Relaxed structures from a DFT study of the gas-phase protolysis Zr(OH)3Cl + H2O → Zr(OH)4 + HCl

They can include metastable forms and fragments. Learned potentials proposed many of the starting structures.

A free molecule (4 H, 4 O and 1 Zr atoms, singlet), relaxed in ωB97X-D3(BJ):
9
pbc="F F F"
Zr 0.002 -0.004 -0.001
O -0.079 1.101 -1.583
H -0.192 1.648 -2.356
O 1.745 -0.827 0.122
H 2.624 -1.197 0.131
O -0.306 1.088 1.562
H -0.426 1.631 2.337
O -1.353 -1.378 -0.104
H -2.015 -2.063 -0.109

The reactants' complex (1 Cl, 5 H, 4 O and 1 Zr atoms, singlet), relaxed in ωB97X-D3(BJ):
11
pbc="F F F"
Zr 0.117 0.305 0.407
Cl 2.483 0.468 -0.078
O -0.398 -1.125 1.609
H -0.611 -2.059 1.568
O -1.096 0.617 -1.131
H -1.699 1.352 -1.267
O -0.175 1.885 1.447
H -0.215 2.631 2.043
O 0.413 -1.495 -1.192
H 1.326 -1.454 -1.512
H -0.148 -1.124 -1.893
